NbHTeSe (space group R3m, no. 160) was studied in r2SCAN + SOC, where its valence spin splitting equals 130 meV and its conduction spin splitting equals 24 meV. NaTlBaO3 (space group C2/c) was studied in r2SCAN + SOC, where its valence spin splitting equals 0.00 meV, its valence spin splitting coefficient α equals 0.00 eV Å, its conduction spin splitting equals 0.00 meV and its conduction spin splitting coefficient α equals 0.00 eV Å. C11H14O2S (space group P21, no. 4) was studied in r2SCAN + SOC, where its valence spin splitting equals 0.00 meV and its conduction spin splitting equals 0.00 meV. Within r2SCAN + SOC, TlSn2Cl5 (space group I4/mcm, no. 140) is found to have a valence spin splitting of 0.00 meV, a valence spin splitting coefficient α of 0.00 eV Å, a conduction spin splitting of 0.00 meV and a conduction spin splitting coefficient α of 0.00 eV Å. Sr2HgO2I2 (space group C2/m, no. 12) was studied in r2SCAN + SOC, where its valence spin splitting equals 0.00 meV, its valence spin splitting coefficient α equals 0.00 eV Å, its conduction spin splitting equals 0.00 meV and its conduction spin splitting coefficient α equals 0.00 eV Å. Within r2SCAN + SOC, NaTlZnF6 (space group P-31c, no. 163) is found to have a valence spin splitting of 0.00 meV, a valence spin splitting coefficient α of 0.00 eV Å, a conduction spin splitting of 0.00 meV and a conduction spin splitting coefficient α of 0.00 eV Å. Within r2SCAN + SOC, AgAsF6 (space group P-31c, no. 163) is found to have a valence spin splitting of 0.00 meV, a valence spin splitting coefficient α of 0.00 eV Å, a conduction spin splitting of 0.00 meV and a conduction spin splitting coefficient α of 0.00 eV Å. Li6MgO4 (space group P42/nmc) was studied in r2SCAN + SOC, where its valence spin splitting equals 0.00 meV, its valence spin splitting coefficient α equals 0.00 eV Å, its conduction spin splitting equals 0.00 meV and its conduction spin splitting coefficient α equals 0.00 eV Å. Cs2HfTe3O12 (space group R-3m, no. 166) was studied in r2SCAN + SOC, where its valence spin splitting equals 0.00 meV, its valence spin splitting coefficient α equals 0.00 eV Å, its conduction spin splitting equals 0.00 meV and its conduction spin splitting coefficient α equals 0.00 eV Å. C28H36N2O4S2 (space group P-1) was studied in r2SCAN + SOC, where its valence spin splitting equals 0.00 meV, its valence spin splitting coefficient α equals 0.00 eV Å, its conduction spin splitting equals 0.00 meV and its conduction spin splitting coefficient α equals 0.00 eV Å. ZnAl2Se2S2 (space group Pm, no. 6) was studied in r2SCAN + SOC, where its valence spin splitting equals 0.00 meV, its conduction spin splitting equals 0.00 meV and its conduction spin splitting coefficient α equals 0.12 eV Å. Within r2SCAN + SOC, C16H9N3O2S2 (space group P21) is found to have a valence spin splitting of 0.00 meV and a conduction spin splitting of 0.00 meV.